Simulation summary

At the r²SCAN level, Sn6Nb6Tb in P6/mmm, #191 shows a shear modulus of 82 GPa and a Young's modulus (Y) of 201 GPa.
According to r²SCAN, a neutral O monovacancy (V_O) in MgNi2O5 in Cmcm, #63 (O-rich limit) has an energy of formation of 0.24 eV.
At the r2SCAN+rVV10 level, ErAgTe2 in P-421m shows a V/N of 28.6 Å^3/atom.
At the r²SCAN level, In13Co4 in C2/m, #12 shows a heat of formation of 0.10 eV/atom.
According to r2SCAN+rVV10, Nb3TaSe2 in C2/m, #12 has a lowest antisite pair formation energy of -0.05 eV.
According to an optimally tuned hybrid (PBE-based, with a spin-orbit correction), AlGa2Sb3 in I-4m2, #119 has a min. direct gap minus Eg (optimally tuned hybrid DFT) of 0.00 eV.
According to r²SCAN, PdFe5 in Cmmm, #65 has a crystal density of 8.52 g/cc, a formation energy ΔEcp relative to the most competing phases of 29 meV/atom, a cohesive energy Ec of 4.59 eV/atom and a N(EF) of 0.58 per eV per atom.
At the vdW-DF3-opt2 level, Sr4Te3 in R-3m, #166 shows a magnetization M of 0.00 Bohr magnetons per atom.
At the r²SCAN level, a dilute solid solution of ruthenium in RuZr15Si16 in C2, #5 (remark: with the Ru on Si) shows an impurity solution enthalpy of 0.25 eV, a dopant ΔH_sol at saturation of 1.25 eV, an impurity relaxation volume Ω_rel of 6.2 Å^3 and a dopant–vacancy binding energy of -0.28 eV.
According to r²SCAN, a (1 1 2)-oriented TiZrAs surface in I4/mmm, #139 has a γ_surf of 1.72 J m⁻².
At the G0W0 with spin-orbit coupling level, Cd2ZnSe2S in Cmc21 shows a theoretical band gap of 2.19 eV.
At the r²SCAN level, a (1 3 1)-oriented Sc3SiTe2 surface in C2/m, #12 (remark: on (131), N next to Sc, H to Sc and Si) shows a r2SCAN activation energy for dissociation of adsorbed NH3 of 1.11 eV, an EFS(NH3 dissociation, adjacent fragments, r²SCAN) of -0.61 eV and a NH3 dissociation TS energy (r2SCAN) of -0.013 eV.
At the RPBE level, a (0 0 1)-oriented Cu3Se2 surface in P-42_1m, #113 (remark: on (001), next to Cu and Se, at a higher saddle than the lowest, with the bond at 1.62 Å) shows an ETS for O2 dissociation in RPBE of 1.084 eV.
According to r2SCAN+rVV10, Sc2C (discandium carbide) in P-3m1, #164 has a magnetization M of 0.00 Bohr magnetons per atom.
At the GGA-PBEsol level, Zn11Ca in I4_1/amd, #141 shows a heat of formation of -0.18 eV/atom.
According to r²SCAN, Co2MnSn in Fm-3m has a lowest antisite pair formation energy of 0.79 eV.
According to r²SCAN, the (102) surface of Y2Cu3Si in Pmm2 (remark: on the Cu side of (102), next to Cu and Y) has an EFS(H2 dissociation, adjacent fragments, r²SCAN) of -1.19 eV.
According to r²SCAN, Ti2SrO5 in Pmmn, #59 has a magnetization M of 0.00 Bohr magnetons per atom.
At the rev-vdW-DF2 level, Sn2CaI6 in R-3m, #166 shows a crystal density of 4.71 g/cc and a formation energy ΔEcp relative to the most competing phases of 2 meV/atom.
At the r²SCAN level, Mg15Cd in P-6m2 shows a V/N of 22.3 Å^3/atom.
According to r²SCAN, CdNaSbS3 in C2/c, #15 has a shear modulus of 15 GPa and a Young's modulus (Y) of 37 GPa.
According to r²SCAN, a (11-22)-oriented Ti2ZrBa3O9 surface in P6_3/mmc, #194 has a γ_surf of 1.36 J m⁻².
According to r²SCAN, IrMn2 in Cmcm, #63 has a magnetization M of 0.00 Bohr magnetons per atom.
According to r²SCAN, ZnCdAg2 in P4/mmm, #123 has a crystal density of 9.56 g/cc, a formation energy ΔEcp relative to the most competing phases of 9 meV/atom, a cohesive energy Ec of 2.12 eV/atom and a N(EF) of 0.23 per eV per atom.
At the r²SCAN level, Ni4Hf3Ge2Si2 in Immm, #71 shows a magnetization M of 0.00 Bohr magnetons per atom.
At the r²SCAN level, Cu2GeSe2S in Cc, #9 shows a heat of formation of -0.34 eV/atom.
At the the study of a defect (r2SCAN, against HSE06's band edges) level, Ag on the Zr site (Ag_Zr) in monoclinic zirconia in P2_1/c, #14 shows a defect formation energy E_f (EF at midgap, most favorable chemical potentials) of 2.40 eV.
At the r2SCAN+rVV10 level, GdNa3Br6 in P2_1/c, #14 shows a bulk modulus K of 21 GPa.
At the HSE level, Sr2AlNbO6 (strontium aluminum niobate) in Fm-3m, #225 shows a heat of formation of -3.10 eV/atom.
According to r²SCAN, a neutral Ge monovacancy (V_Ge) in Zr2GeN in P6_3/mmc, #194 (Ge-rich limit) has an energy of formation of 1.89 eV.
According to G₀W₀@r2SCAN, InO (indium monoxide) in I4/mmm, #139 (start: r²SCAN) has a lowest direct QP gap from one-shot GW starting from r2SCAN of 1.91 eV and a minimum direct gap minus fundamental gap from G0W0 on top of r2SCAN of 0.00 eV.
At the HSE level, HfCa6O8 in Fm-3m, #225 shows a theoretical min. direct gap of 5.85 eV, a crystal density of 4.19 g/cc and a formation energy ΔEcp relative to the most competing phases of 3 meV/atom.